LaCoNiAs2 (P4/nmm) by r2SCAN => L* value 73, CIELAB red-green coordinate a* -4, yellowness (b*) 2, chroma in the CIE L*a*b* colour space 4
AlRhTh (P-62m) by r2SCAN => L* value 76, CIELAB red-green coordinate a* 4, yellowness (b*) 3, chroma in the CIE L*a*b* colour space 5
BaCu5ZnP2 (P4/mmm) by r2SCAN => L* value 69, CIELAB red-green coordinate a* 6, yellowness (b*) 3, chroma in the CIE L*a*b* colour space 7
InTiZn2 (P4/mmm) by r2SCAN => L* value 76, CIELAB red-green coordinate a* -2, yellowness (b*) 14, chroma in the CIE L*a*b* colour space 14